Simulation summary

hydroxylated hexagonal La2O3(0001), with 10.0 OH per nm², reaction O-H* + Hf(NMe2)4 → O-Hf(NMe2)3* + HNMe2 (Hf(NMe2)4 = tetrakis(dimethylamido)hafnium) at a full inhibitor layer of butanethiol (bound by BuSH + OH* → C4H9S* + H2O; 5.8 per nm²), 1.20 nm² cell, gas at 10 Pa by transition-state theory on ωB97M-V//r2SCAN+rVV10 (remark: not checked against measurements; from a constrained structure, not a true saddle; the slab has a lower form; the surface has many forms, and lower ones may exist; with estimated vibrations) → log10 of the rate constant of the reaction from the adsorbed state in s⁻¹ (250 °C) -95.6
Cu (100), bare, tetrakis(dimethylamido)hafnium adsorbed on a full inhibitor layer of butanethiol (bound by BuSH → C4H9S* + ½ H2; 5.9 per nm²), 1.01 nm² cell by optB88-vdW//r2SCAN+rVV10 (remark: not checked against measurements) → molecular adsorption energy (negative if bound) -0.93 eV
bare TaN(100), cubic phase, distorted, reaction Ru(dmbd)(CO)3 → C9H9O3Ru* + H* (by C-H scission, on the surface's metal atoms; Ru(dmbd)(CO)3 = tricarbonyl(2,3-dimethylbutadiene)ruthenium), 1.54 nm² cell, gas at 10 Pa by transition-state theory on r2SCAN+rVV10 (remark: this method missed its lab check on sticking probabilities; a structure isn't fully relaxed; includes a rearrangement of the surface; its electronic state is in doubt; other bonds change too; the adsorbed molecule has a nearly broken bond; the ideal slab's distortion is peculiar to this cell; with estimated vibrations) → Arrhenius activation energy of the reaction from the adsorbed state (250 °C) 1.22 eV, log10 of the prefactor of the reaction from the adsorbed state in s⁻¹ (250 °C) 13.6, log10 of the rate constant of the reaction from the adsorbed state in s⁻¹ (250 °C) 1.8
bare W(110), reaction Hf(NMe2)4 → C8H23HfN4* + H* (by C-H scission; Hf(NMe2)4 = tetrakis(dimethylamido)hafnium) at a full inhibitor layer of (3-aminopropyl)triethoxysilane (bound by APTES → SiC7H18NO2* + C2H5O*; 1.3 per nm²), less one molecule per cell,, 1.48 nm² cell by optB88-vdW//r2SCAN+rVV10 (remark: not checked against measurements) → reaction energy (from the separated reactants to the adsorbed products) -2.64 eV